GeSi (P-6m2, No. 187), +0.75% (10-10) biaxial strain by r²SCAN -> volume 22 Å³ per atom
Al₂B₃Ga₂N₇ (Imm2, No. 44) by SevenNet-0 (machine-learned potential) -> bulk modulus 254 GPa
CoTi (Pnma, No. 62) by PBEsol+DMFT -> theoretical band gap 0.0 eV; vs observed: CoTi (Pm-3m): band gap = 0 eV (a metal, no gap)
Lu₂S₃ (lutetium sulfide) (Pnma, No. 62) by rev-vdW-DF2 -> formation energy -2.2 eV per atom
Mg₅TiZr₄ (P4/mmm, No. 123), -1% (001) biaxial strain by PET-OMAD-S (machine-learned potential) -> volume 21 Å³ per atom
BiRb₂S₄Y (P2/m, No. 10) by GGA-PBEsol -> shear modulus (Hill average) 26.06 GPa, Young's modulus (Hill average) 65.36 GPa, Poisson's ratio (Hill average) 0.254, longitudinal speed of sound in a polycrystal 4.168 km/s, transverse speed of sound in a polycrystal 2.394 km/s
BaSrAl4O8 (P-31m) by GGA-PBEsol -> hole mass (harmonic mean over directions) 2.166 m_e, shear modulus (Hill average) 50.13 GPa, Young's modulus (Hill average) 129.5 GPa, elastic constant C11 190.4 GPa, elastic constant C12 93.03 GPa
CuNi₂Ti₅ (P4₂/mmc, No. 131) by MACE-MPA-0 (machine-learned potential) -> volume 14 Å³ per atom
Sr2NiTaO6 (Fm-3m), spins ferromagnetic by optB88-vdW -> magnetic moment 0.1 μB per atom
S₄Se₄TiW₃ (P3m1, No. 156) by HSE06+D3(BJ) (remark: doubtful) -> theoretical band gap 0.2 eV
Sc8Si (I4/mmm), on the lattice of Hf8Si by r²SCAN -> density of states within about 0.2 eV of the Fermi level 1.589 states/eV per atom, shear modulus (Hill average) 30.83 GPa, Young's modulus (Hill average) 82.02 GPa, elastic constant C11 130.2 GPa, elastic constant C12 42.42 GPa, elastic constant C13 70.51 GPa
O₆Os₂Sr (P6₃/mcm, No. 193) by r²SCAN -> elastic constant C44 29.01 GPa, Poisson's ratio (Hill average) 0.360, longitudinal speed of sound in a polycrystal 4.469 km/s, transverse speed of sound in a polycrystal 2.089 km/s, elastic Debye temperature 289.6 K
CCr₄Ge₂N (P-3m1, No. 164), FM spin arrangement by r2SCAN+rVV10 -> density of states within about 0.4 eV of the Fermi level 0.594 states/eV per atom, spin polarisation near the Fermi level 31.52 %, largest spin moment on one atom 2.644 μB
Ag₆AlGaMg₈ (I4/mmm, No. 139) by r²SCAN -> volume 18 Å³ per atom
Al₄Cu₂Ru (Cmmm, No. 65) by r²SCAN -> bulk modulus 143 GPa
MnPd₃Zn₄ (P4/mmm, No. 123) by MACE-MPA-0 (machine-learned potential) -> volume 14 Å³ per atom